DFT-LDA run on SnGe6C (P3m1) finished: formation energy = 0.42 eV/atom
DFT-LDA run on Ge2HfN4 (Pm) (remark: doubtful: it includes the strain energy of another functional's geometry) finished: formation energy = -0.80 eV/atom
MACE-MPA-0 (machine-learned potential) run on TaN (P63mc) (remark: doubtful: it relaxed to a cell whose proportions differ from the given one's by over 8%) finished: formation energy = -0.83 eV/atom [measured: TaN (phase not stated): formation enthalpy -252.3 kJ/mol (298 K)]
DFT (PBE) run on Al3Ir (C2/m) finished: formation energy = -0.46 eV/atom
rev-vdW-DF2 run on ε-GaTe (P-6m2) finished: formation energy = -0.32 eV/atom [measured: GaTe (C2/m): formation enthalpy -78 kJ/mol, or -0.40421 eV/atom (298 K, calorimetry)]
PET-OMat-S (machine-learned potential) run on Zr2SiN4 (Imma) finished: formation energy = -1.14 eV/atom
MACE-MPA-0 (machine-learned potential) run on Sb2O2Te (R3m) (remark: doubtful: it includes the strain energy of another functional's geometry) finished: formation energy = -0.63 eV/atom
DFT (PBEsol) run on TiTa3C4 (Cmmm) finished: formation energy = -0.77 eV/atom